First-principles data

At the r2SCAN level, rhombohedral Zr₃O (R3̄c) (uniaxially strained by +0.75% along [112̄0]) shows a density of states within about 0.2 eV of the Fermi level of 0.380 states/eV per atom, an energy relative to the unstrained cell of 0.463 meV/atom and a uniaxial stress, positive in tension of 1.074 GPa.